Simulation summary

At the r2SCAN level, TaZrBa₂O₆ (Fm3̄m) shows a density of 7.48 g/cm³, an energy above competing phases of 15 meV/atom, a cohesive energy of 6.85 eV/atom and a states at Fermi level of 0.20 per eV per atom.